Q: What does DFT-HSE06 give for amorphous 61.1SiO2–25La2O3–13.9Al2O3 (mol%) (remark: a learned potential made the glass)?
A: The calculated gap with tail states is 5.73 eV.

Q: What does r²SCAN with HSE06's shift give for a-Si48B29H23 (2.258 g/cc) (remark: a learned potential made the glass; this method failed a lab check: refractive index)?
A: The refractive index at 633 nm is 3.644.

Q: What does r²SCAN+rVV10 give for amorphous 83.3SnO2–12.5ZrO2–4.2In2O3 (mol%) (remark: a learned potential made the glass)?
A: The density is 6.401 g/cm³, the Young's modulus is 121 GPa, the mean coordination of the cations is 5.90, the mean bond length is 2.082 Å and the formation energy is -1.96 eV/atom.

Q: What does DFT-r2SCAN give for a-Si0.57Al0.35Zr0.08O0.644N0.787 (remark: a learned potential made the glass)?
A: The static dielectric constant is 9.41.

Q: What does r²SCAN+rVV10 give for amorphous In50Zn35Al15 oxide (remark: a learned potential made the glass)?
A: The density is 5.992 g/cm³, the Young's modulus is 108 GPa, the mean coordination of the cations is 4.97, the mean bond length is 2.063 Å and the formation energy is -1.93 eV/atom.

Q: What does r²SCAN+rVV10 give for amorphous 70.2Ta2O5–24.6HfO2–5.3Al2O3 (mol%) (remark: a learned potential made the glass)?
A: The density is 7.383 g/cm³, the Young's modulus is 90.1 GPa, the mean coordination of the cations is 5.57, the mean bond length is 1.965 Å and the formation energy is -3.11 eV/atom.

Q: What does r²SCAN with HSE06's shift give for amorphous 83.8ZnO–11.5MgO–4.7Ga2O3 (mol%) (remark: a learned potential made the glass)?
A: The refractive index at 633 nm is 2.000.

Q: What does r²SCAN with HSE06's shift give for amorphous 88.2HfO2–9.2TiO2–2.6La2O3 (mol%) (remark: a learned potential made the glass)?
A: The calculated Tauc gap is 4.51 eV and the refractive index at 633 nm is 2.129.

Q: What does DFT-r2SCAN give for amorphous 56.4HfO2–33.1TiO2–10.5Y2O3 (mol%) (remark: a learned potential made the glass)?
A: The static dielectric constant is 20.3.

Q: What does r²SCAN+rVV10 give for amorphous 26.5Nb2O5–25Al2O3–28.8ZrO2–19.7SiO2 (mol%) (remark: a learned potential made the glass)?
A: The density is 4.028 g/cm³, the Young's modulus is 103 GPa, the mean coordination of the cations is 5.19, the mean bond length is 1.926 Å and the formation energy is -3.11 eV/atom.

Task: estimate the DFT-r2SCAN result for amorphous 73HfO2–15TiO2–12SiO2 (mol%) (remark: a learned potential made the glass).
Answer: static dielectric constant 15.6

Task: estimate the r²SCAN with HSE06's shift result for a-Ge47Sb9Te29Se15 (remark: a learned potential made the glass; this method failed a lab check: Tauc gap, between like materials).
Answer: calculated Tauc gap 0.438 eV

Task: estimate the r²SCAN+rVV10 result for amorphous 67.5HfO2–13.2Al2O3–9.9Y2O3–9.3La2O3 (mol%) (remark: a learned potential made the glass).
Answer: density 7.302 g/cm³, Young's modulus 132 GPa, mean coordination of the cations 6.16, mean bond length 2.167 Å and formation energy -3.68 eV/atom

Q: What does r²SCAN with HSE06's shift give for a-Sb40S47Se13 (remark: a learned potential made the glass; this method failed a lab check: Tauc gap, between like materials)?
A: The calculated Tauc gap is 1.77 eV.

Task: estimate the r²SCAN with HSE06's shift result for amorphous 33.3B2O3–52ZnO–14.7TiO2 (mol%) (remark: a learned potential made the glass).
Answer: calculated Tauc gap 4.32 eV and refractive index at 633 nm 1.785

Task: estimate the r²SCAN with HSE06's shift result for amorphous Ge29Te46Se25 (remark: a learned potential made the glass; this method failed a lab check: Tauc gap, between like materials).
Answer: calculated Tauc gap 0.919 eV

Task: estimate the r²SCAN with HSE06's shift result for amorphous Si33H26N23C18 at 2.713 g/cm³ (remark: a learned potential made the glass; this method failed a lab check: refractive index).
Answer: refractive index at 633 nm 2.345

Q: What does r²SCAN+rVV10 give for a-Si0.68B0.32O0.583N0.838 (remark: a learned potential made the glass)?
A: The density is 2.496 g/cm³, the Young's modulus is 138 GPa, the mean coordination of the cations is 3.63, the mean bond length is 1.631 Å and the formation energy is -1.66 eV/atom.

Q: What does DFT-r2SCAN give for amorphous Sb17Sn5Se78 (remark: a learned potential made the glass)?
A: The static dielectric constant is 13.7.

Task: estimate the r²SCAN+rVV10 result for amorphous La55Hf28Ti17 oxide (remark: a learned potential made the glass).
Answer: density 6.706 g/cm³, Young's modulus 94.4 GPa, mean coordination of the cations 6.45, mean bond length 2.310 Å and formation energy -3.70 eV/atom

Q: What does r²SCAN+rVV10 give for amorphous 57.7SiO2–15.3B2O3–19.6ZnO–7.4La2O3 (mol%) (remark: a learned potential made the glass)?
A: The mean bond length is 1.821 Å and the formation energy is -2.79 eV/atom.

Task: estimate the DFT-r2SCAN result for amorphous Si93Al7 oxynitride with 91% N (remark: a learned potential made the glass).
Answer: static dielectric constant 8.29

Q: What does r²SCAN with HSE06's shift give for amorphous 71.5HfO2–21.2La2O3–7.3SiO2 (mol%) (remark: a learned potential made the glass)?
A: The calculated Tauc gap is 5.57 eV and the refractive index at 633 nm is 2.047.

Q: What does DFT-r2SCAN give for amorphous Ge29In14Se40Te17 (remark: a learned potential made the glass)?
A: The static dielectric constant is 19.6.